r²SCAN predicts that half-Heusler MgPtSb (+0.5% biaxial strain in the (110) plane) has a lowest ω_opt(Γ) (< 0 if imaginary) of 131.4 cm^-1.
HSE gives Zr4GeC2P (space group P-6m2) (remark: doubtful: it includes the strain energy of another functional's geometry) a ΔHf of -1.10 eV/atom.
SCAN gives TiPt2Ni (space group P4/mmm, no. 123) (on the lattice of ZrPt2Ni) a density of states N(E) averaged over approximately EF ± 0.2 eV of 0.363 states/eV per atom, an average electron speed at the Fermi level of 2.499 10⁵ m/s and a largest atomic spin magnetic moment of 0.000 μ_B.
r²SCAN predicts that Cu2ZrP2 (space group P-3m1, no. 164) (remark: without LO-TO splitting) has a highest-frequency Γ mode without LO–TO splitting of 350 cm^-1.
HSE gives ZrNi6Si4 (space group P-6m2) a mean atomic volume of 12.0 A^3/atom.
HSE predicts that CsAg2RhF6 (space group R-3, no. 148) has a computed min. direct gap of 4.073 eV.
GGA-PBEsol predicts that CaAg2In (space group Fm-3m, no. 225) has a density of states N(E) averaged over approximately EF ± 0.2 eV of 0.427 states/eV per atom, a direction-averaged Drude plasma frequency of 6.327 eV and an orientation-averaged ρλ product of 11.22 10⁻¹⁶ Ω m².
GGA-PBEsol predicts that HgZn4SSe4 (space group R3m, no. 160) (+1% biaxial strain in the (10-10) plane) has a strain-induced change in total energy of 1.514 meV atom⁻¹ and a half-trace of the in-plane stress tensor (compression negative) of 1.055 GPa.